First-principles data

- a-Ta2O5 (4.7 OH/nm²), reaction O-H* + HfCp(NMe2)3 → O-Hf(C5H5)(NMe2)2* + HNMe2 (first ligand exchange), 1.27 nm² supercell: RPBE//r2SCAN+rVV10 (remark: r2SCAN+rVV10 missed its lab check on barriers; no saddle was found; one patch of a glass that a learned potential made; the barrier from the intact adsorbed state is unknown) overall barrier E_b (biggest climb from any state to a downstream state, up to and including desorption) 0.00 eV
- amorphous-phase InGaZnO4, Ga atom (bonded to 4 O; 2.61 Å from the defect) at an O vacancy (charge +2; the missing O was bonded to 1 In and 2 Ga; nearest metals In at 2.1 Å, Ga at 2.6 Å, Ga at 2.7 Å, Ga at 2.8 Å and Zn at 3.0 Å): HSE06 on r2SCAN geometries (remark: such values missed their lab check; a learned potential made the glass; includes a lasting rearrangement of the glass) gallium-71 quadrupolar coupling C_Q 13.0 MHz
- otherwise H-terminated Si(001)-2×1, band of the Si-H stretch of SiH2 bonded to two Si (the higher in wavenumber of 2 such; one mode per cell) at the reacting site before the step Cl* + H* → HCl(g) (with one atom from each of two neighbouring top atoms that aren't dimerised (SiH-Cl and SiH-H); each site atom also has an outer H), cell area 2.4 nm²: rev-vdW-DF2 average length of the stretching bonds 1.494 Å
- MoNi4 in I4/m, r2SCAN-relaxed structure: r2SCAN+SOC + Boltzmann transport with a constant mean free path (remark: not checked against measurements) three-axis-averaged transverse orbital Δρ/ρ(0) at Bℓ = 100 T nm (ℓ the mean free path) 1.0 %, three-axis-averaged transverse orbital Δρ/ρ(0) at Bℓ = 1000 T nm (ℓ the mean free path) 32 %, orbital Δρ/ρ (B ∥ I, three-axis average, Bℓ = 100 T nm) 0.58 %, orbital Δρ/ρ (B ∥ I, three-axis average, Bℓ = 1000 T nm) 22 %
- reaction in water in which HO2⁻ retains its O–O bond while cleaving the Sn–O bond of a Sn(OH)3-OSn(OH)3 cluster used to model SnO2, 3 additional explicit water molecules, 1 M etchant, pathway in which the metal first binds the incoming group: PBE0-D3(BJ)/SMD//B3LYP-D4 (remark: this method missed its lab check; the metal has fewer neighbors than in many solids, so may react far more easily than its film; the metal may hold too few waters; ωB97M-V's barriers on metals are below measured ones; forms with a further bridge, which can be much lower, were left out) maximum Gibbs energy rise from the reactants or any minimum to a later transition state at 25 °C 36.3 kJ/mol, log10 of the per-bond transition state theory rate in s⁻¹ at 25 °C in 1 M etchant 6.4
- gaseous TaOF⁺, doublet, cation of: fluorooxotantalum: ωB97X-D3(BJ) charge on the Ta atom from Hirshfeld population analysis (HPA) 1.35 e, charge on the O atom from Hirshfeld population analysis (HPA) -0.24 e, charge on the F atom from Hirshfeld population analysis (HPA) -0.11 e, Hirshfeld atomic spin population of tantalum 1.01, Hirshfeld atomic spin population of oxygen -0.01, Hirshfeld atomic spin population of fluorine 0.01
- SiGe in F-43m, recoil event initiated on the silicon sublattice, primary knock-on atom with 4 bonds to Ge, given 20.6 eV of kinetic energy roughly 3° from [110], 38° from head-on with a bonded neighbor, aimed 0.2 Å wide of the Si atom 3.9 Å ahead, one 144-atom simulation at 0 K: r2SCAN (remark: not checked against measurements) stored energy of the relaxed damage 6.88 eV
- H at an interstitial site in amorphous Ga-Zn oxide (Ga:Zn = 1:1 at. ratio), mean over 3 sites with 1 Ga around the site, Fermi level at the conduction band minimum, against ½H2: HSE06 (remark: a learned potential made the glass; not checked against measurements) E_form at charge -1 (only hydride sites included at charge -1) 0.59 eV
- Co(CO)3(ads) on CoAl(110) with Al/Co termination: RPBE//rev-vdW-DF2 (remark: the same calculation in rev-vdW-DF2 missed its lab check) ΔE_f [Co(s), CH4(g), H2O(g), H2(g) reference] 4.53 eV
- V_Al at the Al/Cu-terminated C2/m CuAl(100) surface, lowest-energy termination of the ideal cut, indices refer to the β = 125° cell: r2SCAN (remark: this method missed its lab check on pure metals' adatoms; its lowest form is Al vacancy plus Cu vacancy plus Cu adatom; this ideal face wouldn't be stable in equilibrium) energy barrier for migration transverse to [0-10] from the lowest metastable minimum on the path 1.58 eV, E‡ for migration at right angles to [0-10], relative to the unreconstructed defect configuration 1.58 eV
- cubic indium oxide, Mo_In defect, 6-fold O-coordinated In site, mean distance 2.19 Å, total magnetic moment 1 μB for q = +2 and 2 μB for q = +1, metastable configuration for q = +2: HSE06 (remark: such values missed their lab check) energy released on relaxing charge state +2 from the equilibrium geometry of charge state +1 to its own 0.89 eV, Huang–Rhys S of the final charge state +2 after a vertical transition at the geometry of charge state +1 15, ħΩ (charge +2, +2/+1 configuration coordinate) 54 meV, energy released on relaxing charge state +1 from the equilibrium geometry of charge state +2 to its own 0.88 eV, Huang–Rhys S of the final charge state +1 after a vertical transition at the geometry of charge state +2 16, ħΩ (charge +1, +2/+1 configuration coordinate) 52 meV
- hexagonal PtPb: r2SCAN (remark: not checked against measurements) electron-phonon coupling strength λ 0.777, transport e-ph coupling strength in the a direction, λ_tr,a 0.666, λ_tr along the c axis 0.728, ω_ln (log-averaged phonon frequency) 7.15 meV
- dissociative electron attachment to gas-phase HfF4(NH3) producing HfF4⁻ and NH3: ωB97M-V//ωB97X-D3(BJ) (remark: not checked against measurements) thermodynamic energy threshold E_thr at 0 K 0.65 eV
- the reaction CF4* → CF3* + F* on Ir(211): optB88-vdW//rev-vdW-DF2 (remark: the same calculation in rev-vdW-DF2 missed its lab check; the barrier may be too low, as DFT didn't follow the whole path) activation barrier relative to the adsorbed reactant 1.56 eV, E_TS − E(gas-phase reactant) 1.30 eV
- bare Cu2O(111), ordered monolayer of the thiol C11H24S (R-SH → RS* + H*, R = undecyl, H* on a surface anion), 3.23 molecules per nm², 1 per cell: optB88-vdW on rev-vdW-DF2 geometries (remark: this kind of calculation missed its lab check; such changes were mostly too negative; a non-stoichiometric surface may be more stable; includes a rearrangement of the surface) work function change upon coating (vacuum level shift, no band bending) -1.40 eV
- Ca-substituted perovskite BaTiO3 (5 Ca on Ba sites per 8 formula units), stress-free Pmm2 phase, one quasi-random configuration, a ≤ b ≤ c in the pseudocubic frame: PBEsol (remark: the same calculation in r2SCAN+rVV10 missed its lab check; the perovskite cell's tilts and polarity may come from its cation order; the cell is polar, so this may be a frozen ferroelectric's response) ω_soft (E ∥ a) 71 cm^-1, soft TO mode frequency for E ∥ b 64 cm^-1, soft TO mode frequency for E ∥ c 168 cm^-1, relative contribution of the soft mode to the lattice dielectric constant along a 0.58, soft-mode share of the b-axis lattice permittivity 0.48, soft-mode dielectric strength normalised to the sum over all polar phonons (E ∥ c) 0.28
- a-InGaZnO (In:Ga:Zn = 3:1:2), Zn atom (bonded to 5 O at 2.02 to 2.12 Å), quenched sample no. 4, free of defects: LAK on r2SCAN geometries (remark: such values missed their lab check; a learned potential made the glass) ⁶⁷Zn quadrupolar coupling constant C_Q -18.3 MHz
- polar orthorhombic (Pca21) ZrO2 with Zn on 9.38% of the cation sites and compensating vacancies on 4.69% of the O sites, fully relaxed, single Zr29Zn3O61 SQS: PBEsol (remark: not checked against measurements) average ion-clamped dielectric constant ε_∞ 5.36
- methylated amorphous SiO2 with 2.8 × 10¹⁴ Si-CH3/cm² and 1.4 × 10¹⁴ OH/cm² (SiOCH model), hydridodimethylaluminium adsorbed, surface cell area 1.45 nm², p = 10 Pa: transition-state theory on ωB97M-V//r2SCAN+rVV10 (remark: not checked against measurements; one patch of a glass that a learned potential made; the slab may have a lower form) lg θ_eq for molecular adsorption at 250 °C, with no reactions considered -3.6
- strained Si0.75Ge0.25(001)-(2×1):H, lattice-matched in plane to Si (strain −1.0%), reaction GeH4(g) + H* → GeH3* + H2(g) (exchange with a surface group; the molecule's Ge atom gives one of its own H atoms to the leaving group, and takes the surface's) at a surface Si atom, 2.36 nm² surface cell: r2SCAN+rVV10 (remark: one random arrangement of the alloy; other bonds change too) zero-point vibrational contribution to the activation energy out of the adsorbed precursor state -0.11 eV, change in the transition-state energy on including ZPE, versus separated reactants -0.08 eV, change in zero-point energy from the separated reactants to the separated products -0.10 eV
- barium-doped tetragonal ZrO2 (space group P42/nmc) with Ba on 3.12% of its cation sites and compensating vacancies on 1.56% of its O sites, in-plane lattice fixed to the polar phase's (001) plane at -3% biaxial strain, most stable orientation of this phase, one Zr31BaO63 special quasirandom structure: r2SCAN+rVV10 cell volume normalised by the number of cation sites 33.24 Å3, average in-plane stress (positive = tensile, negative = compressive) -9.3 GPa
- RuCl(OH) → Ru(OH) + Cl (gas phase): r2SCAN-D4//ωB97X-D3(BJ) (remark: not checked against measurements) D_0 4.38 eV
- alpha-Al2O3 in R-3c, Cu on Al's site, charge -1, spin 1/2, about C1 symmetry, nucleus: Al with 6 O at 1.84 to 1.98 Å, 3.54 Å from the atom with the most spin: PBEsol on HSE06 geometries quadrupole coupling constant C_Q(²⁷Al) 2.24 MHz, local spin population from Voronoi analysis 0.003 electrons
- SiN:H (amorphous, H content 20 at.%, model Si44N62H26), one N2 molecule, site of lowest insertion energy in one supercell, nearest atom of the unperturbed glass 2.23 Å from its center, tightest contact N–H 2.23 Å, thermal motion neglected: r2SCAN+rVV10 (remark: the glass is a bond-switching model; for the intact gas, which may also react with the glass) net Bader charge on the molecule -0.05 e, separation of the bonded atoms in the molecule 1.113 Å, largest atomic displacement u_max (glass atoms only) 0.27 Å, deformation energy of the glass 0.09 eV
- Ru(acac)2(CO)2 adsorbed on Ru(0001) precovered with 12.6 Si per nm², 1.59 nm² cell, acac: acetylacetonate: RPBE//rev-vdW-DF2 (remark: the same calculation in rev-vdW-DF2 missed its lab check on clean surfaces; the surface itself rearranges; an adsorbed state may be short-lived; the layer has a lower arrangement that the search missed; the search may have missed a lower arrangement of the layer) adsorbate binding energy (negative = attractive) 0.39 eV
- sinoite (disilicon dinitride oxide), O_N defect, charge +1, atom: O with 3 Si at 1.77 to 1.80 Å, part of the defect: r2SCAN ΔSCF (remark: such values missed their lab check) O 1s XPS chemical shift relative to the defect-free host 2.98 eV, initial-state component of the oxygen 1s XPS chemical shift, referenced to the defect-free host 3.18 eV, final-state term of the O 1s CLS (referenced to the defect-free bulk) -0.20 eV
- gas-phase ion-pair formation e⁻ + AlMe(SiH3) → AlMe⁺ + SiH3⁻ + e⁻: ωB97M-V//ωB97X-D3(BJ) (remark: not checked against measurements) thermodynamic energy threshold E_thr at 0 K 7.61 eV
- AlMe3 adsorbed on amorphous Si3N4 with 4.3 F and 4.3 NH per nm², molecular adsorbate, areal density 0.86 nm⁻²: CCSD(T)-corrected RPA+rSE//r2SCAN+rVV10 (remark: not checked against measurements; one small patch, and a learned potential made the glass; counts from the monomer, though the vapour can be largely dimers; the surface is metastable, as it has a lower form) electronic adsorption energy ΔE_ads, exothermic negative -0.99 eV
- bare RuAl(110), Si atom (bonded to 3 H and N) of intact adsorbed SiH3(NMe2), coverage 1.00 per nm²: RPBE ΔSCF on r2SCAN+rVV10 geometries (remark: its lab check passed, but had no case like this; at best metastable, as a reacted form is lower) BE(Si 2p3/2) relative to the Fermi edge with single-line experimental calibration 101.21 eV
- a-HfO2 (6.7 OH/nm²), reaction O-H* + Hf(NMe2)4 → O-Hf(NMe2)3* + HNMe2 (Hf(NMe2)4 = tetrakis(dimethylamido)hafnium) at a full inhibitor layer of methanethiol (bound by MeSH + OH* → CH3S* + H2O; 3.3 per nm²), surface cell area 1.19 nm², p = 10 Pa: transition-state theory on ωB97M-V//r2SCAN+rVV10 (remark: not checked against measurements; from a constrained structure, not a true saddle; one patch of a glass that a learned potential made; with estimated vibrations) log10 of the rate constant of the reverse reaction in s⁻¹ at 250 °C 11.1, log10 of the reaction probability at 250 °C 0.0
- the reaction HCN* → CN* + H* on Co/Si-terminated CoSi2(110): rev-vdW-DF2 (remark: this method missed its lab check) activation barrier relative to the adsorbed reactant 0.89 eV, E_TS − E(gas-phase reactant) -0.57 eV
- bare TiN(100), reaction [C4H9O3P]H* + Ru(EtCp)(dmpd) → [C4H9O3P]Ru(EtCp)* + Hdmpd (Ru(EtCp)(dmpd) = (2,4-dimethylpentadienyl)(ethylcyclopentadienyl)ruthenium) at a full inhibitor layer of butylphosphonic acid (bound by BuPO3H2 → PC4H10O3* + ½ H2; 5.6 per nm²), less one molecule per cell,, 1.78 nm² cell: rev-vdW-DF2//r2SCAN+rVV10 (remark: not checked against measurements; from a constrained structure, not a true saddle) ΔE_TS (vs. separated reactants) 4.04 eV, activation barrier from the adsorbed state 4.65 eV